- OH⁻-mediated Si–N bond breaking in the Si(NH₂)₃-NHSi(OH)₃ cluster model of silicon nitride in water, explicit solvation by 3 further H2O, 1 mol dm⁻³ etchant, by an associative mechanism: ωB97M-V/SMD//B3LYP-D4 (remark: this method missed its lab check) Gibbs energy of the reactant complex relative to the separated reactants (25 °C) -5.0 kJ/mol, Gibbs energy of the first transition state relative to the separated reactants (Si-O forms and H transfer, 25 °C) 48.6 kJ/mol, Gibbs energy of the first intermediate relative to the separated reactants (adduct, 25 °C) 35.0 kJ/mol, Gibbs energy of the second intermediate relative to the separated reactants (adduct, 25 °C) -16.0 kJ/mol, Gibbs energy of the third transition state relative to the separated reactants (2 H transfers, 25 °C) 17.9 kJ/mol, Gibbs energy of the third intermediate relative to the separated reactants (adduct, 25 °C) -7.3 kJ/mol
- reaction N(CH$_3$)$_2$* → CH$_3$N* + CH$_3$* on Al-terminated γ-TiAl(110): rev-vdW-DF2 (remark: not checked against measurements) reaction energy (each species adsorbed separately) -0.42 eV
- gas-phase reaction CH2CHCHCH2 → CH2CHCHCH + H: a collision-limit estimate on PBE0-D3(BJ) with Lindemann falloff (remark: not checked against measurements) log10 of an upper bound on the rate constant in s⁻¹ (300 °C, in 100 Pa of N2) -24.1
- low-density a-InGaZnO$_4$ (ρ = 5.53 g/cm³), In atom (bonded to 4 O; to 5 O without the defect; 1.93 Å from the defect) at an O vacancy (charge 0; the missing O was bonded to 1 In, 1 Ga and 1 Zn; nearest metals Zn at 1.4 Å, Ga at 1.7 Å, In at 1.9 Å, Zn at 2.8 Å and Zn at 3.4 Å): r2SCAN meta-GGA (remark: not checked against measurements; a learned potential made the glass; with the core hole its sign may differ) initial-state In 1s binding-energy shift (relative to its element's mean in the defect-free film) 0.41 eV, initial-state In 1s binding-energy shift (relative to the same atom without the defect) 0.50 eV
- single Gd adatom on the Ag(111) surface: transition-state theory on PBEsol with r²SCAN+rVV10's prefactor (remark: the same calculation in r2SCAN+rVV10 missed its lab check on barriers; only a scale, as the barrier is under 3 kT) rate per path of hopping in the easiest direction (25 °C) 4.2e+11 s⁻¹, rate per path of hopping in the easiest direction (100 °C) 5.1e+11 s⁻¹, rate per path of hopping in the easiest direction (250 °C) 6.4e+11 s⁻¹, rate per path of hopping in the easiest direction (400 °C) 7.2e+11 s⁻¹
- (Be, Ge)-codoped w-GaN with Be on 8.33% and Ge on 8.33% of cation sites, zero external stress, random alloy modelled by one Ga$_{40}$Be$_4$Ge$_4$N$_{48}$ SQS: r²SCAN+rVV10 (remark: the same calculation in HSE06 missed its lab check) calculated band gap (counting any defect levels) 2.2 eV
- reaction CH$_2$OH* → CH$_2$* + OH* on Si-terminated PtSi(011) (axes b < a < c): harmonic transition-state theory on RPBE//rev-vdW-DF2 log10 of the forward rate constant in s⁻¹ (200 °C) 5.1, log10 of the forward rate constant in s⁻¹ (300 °C) 6.4, log10 of the forward rate constant in s⁻¹ (400 °C) 7.3, log10 of the backward rate constant in s⁻¹ (300 °C, per site at unit coverages) -2.3
- substitutional Cl on the O site in amorphous In-Zn-O (In:Zn = 1:1), where the removed O had bonds to Zn (1.96 and 2.22 Å) and In (2.09 and 2.14 Å): HSE06 (relaxed in HSE06) (remark: a learned potential made the glass; not checked against measurements; one site in one model) reaction energy of filling the O vacancy (negative if favourable) (from ½Cl2, charge 0 when empty and +1 when filled, Fermi level at the conduction band minimum) -2.26 eV, reaction energy of filling the O vacancy (negative if favourable) (from ½Cl2, charge +2 when empty and +1 when filled, Fermi level at the conduction band minimum) -1.60 eV